Calculated properties

## GaAl3P4 (P-43m), interstitial As, an ordered alloy, with the pure elements as reservoirs
HSE06 hybrid DFT results
remark: a lower state may be missing; the guest may have taken a host atom's site; not checked against measurements
formation energy with Fermi level at valence band top (charge +4): 2.33 eV

## gaseous cyclopentanone
binary-encounter-Bethe (BEB) theory on G0W0 levels//ωB97X-D3(BJ) results
remark: not checked against measurements
electron energy at the peak of the ionization cross section: 78 eV

## Si(111), with one OH on each top Si atom, reaction O-H* + SiH3(NiPr2) → O-SiH3* + HNiPr2 (first ligand exchange), cell area 1.15 nm²
HSE06-D3(BJ)//r2SCAN+rVV10 with a ωB97M-V cluster correction results
remark: r2SCAN+rVV10 missed its lab check on barriers
activation barrier (from the adsorbed state): 0.39 eV
transition-state energy (relative to the separated reactants): -0.19 eV
reverse barrier (from the adsorbed products): 0.95 eV
overall barrier (largest rise from any state to a later one, desorption included): 0.39 eV

## the third intermediate in the aqueous cleavage of the Si-N bond of Si(NHSiH3)2(OH)-NHSiH3 (a cluster model of silicon nitride) by HO2⁻ (keeping its O-O bond), 3 further explicit waters, etchant at 1 mol/L, associative path; at this point: adduct
ωB97M-V/SMD//B3LYP-D4 results
Si-N Wiberg bond order (bond to the leaving group): 0.36
intrinsic atomic orbital charge on the central Si: 1.74 e
intrinsic atomic orbital charge on the leaving N: -0.94 e

## a-Al$_{2}$O$_{3}$ on a-InGaZn$_{4}$O$_{7}$, O atom (bonded to 3 Al at 1.78 to 1.85 Å; 5.7 Å from the defect's centre; 2.4 Å into the amorphous Al2O3 from the interface) at interstitial O (charge -2; 0.3 Å into the amorphous Al2O3 from the interface) in a stack
HSE06 ΔSCF results
remark: atoms' shifts narrowly missed their lab check; one small model of the interface; includes a wider rearrangement of the stack; atoms move off their sites
core-level O 1s binding-energy shift (relative to the same atom without the defect): -0.39 eV

## 2H-MoTe$_{2}$ (P63/mmc) with a substitutional N_Te density of 2.6×10²⁰ cm⁻³ (1% of the Te sublattice), bulk layered host at its undoped r2SCAN+rVV10 lattice constants, regularly spaced neutral dopants, without spin-orbit effects
LAK on r2SCAN+rVV10 geometries results
remark: not checked against measurements
energy of the conduction valley at K relative to the band edge (undoped host): 0.171 eV
change on doping in the energy of the conduction valley at K relative to the band edge: -0.053 eV
depth of the valence valley at K below the valence band edge (undoped host): 0.025 eV

## amorphous indium zinc oxide with an atomic In:Zn ratio of 1:5, Zn atom (with a share of the trapped electrons; neighbours O at 1.93, 2.05 and 2.25 Å; nearest metal Zn at 2.44 Å; 1.53 Å from the defect) at an O vacancy (charge 0; the missing O was bonded to 1 In and 3 Zn; nearest metals Zn at 1.5 Å, Zn at 2.0 Å, Zn at 2.4 Å, In at 2.5 Å and Zn at 3.1 Å)
r2SCAN ΔSCF results
remark: not checked against measurements; a learned potential made the glass
core-level Zn 2p binding-energy shift (relative to its element's mean in the defect-free film): -0.03 eV

## an O vacancy near the interface of ZrO2/SiO2 on Si(001), 1.8 Å into the amorphous ZrO2 from interface 3, the second interface of SiO2 with ZrO2, at a site bonded to 3 Zr
HISS results
remark: one site in one model; shallow levels aren't counted; a lower structure may be missing
stable charge with the Fermi level at the VBM of Si: 2 e
stable charge with the Fermi level at the CBM of Si: 1 e

## pristine InP(110) surface, etch step PF3(g) → F (on 1 In) + PF2 (on 1 P) (PF3 breaking its P-F bond), 1.47 nm² supercell
r2SCAN+rVV10 results
remark: not checked against measurements
adsorption energy before reaction (negative if bound): -0.48 eV
reaction energy (from the separated reactants to the product): -0.23 eV

## α-cristobalite SiO2(101) with 4.9 single silanols per nm², band of the bend of OH bonded to Hf and Si (mixed with the Si-O stretch of OH bonded to Si; bend of OH bonded to Si; 2 modes per cell) at the reacting site before the step Hf-O-H* + Ti(OMe)4 → Hf-O-Ti(OMe)3* + MeOH (earlier: HfCl4 binds at O-H and loses Cl as HCl, then H2O replaces the grafted group's Cl with OH, releasing HCl (three times)), 1.6 nm² cell
r2SCAN+rVV10 results
remark: such values missed their lab check in r2SCAN+rVV10
harmonic wavenumber of the band's lowest mode: 996 cm-1
harmonic wavenumber of the band's highest mode: 1015 cm-1
harmonic wavenumber (as seen by a field normal to the surface): 996 cm-1
harmonic wavenumber (as seen by a field parallel to the surface): 1005 cm-1

## aminated monoclinic HfO$_{2}$(001) with surface densities of 3.8 bridging NH$_{2}$/nm² and 3.8 bridging OH/nm², band of the O-H stretch of hydrogen-bonded OH bonded to two Hf (3 modes per cell) at the reacting site before the step N-H* + MoO2Cl2 → N-MoO2Cl* + HCl, 1.1 nm² surface cell
r2SCAN+rVV10 results
remark: not checked against measurements
infrared intensity (per cell, field normal to the surface): 4.8 km/mol

## capacitor at V = 0 (film: wurtzite Al$_{0.67}$Sc$_{0.33}$N (0001), both electrodes: TiN (111) with Ti termination), 8 cation planes thick, ordered alloy with zigzag chains of the rarer cation, rock-salt TiN strained to fit the film, abrupt single-domain model, with 1/3 H added for each outermost cation at its top interface, polarized toward the top interface, planes counted from the interface that the polarization points away from
r2SCAN+rVV10 results
remark: not checked against measurements; the electrode is strained by up to 5.6%
out-of-plane polar cation-anion offset in cation plane 7: 0.52 Å
out-of-plane polar cation-anion offset in cation plane 8: 0.56 Å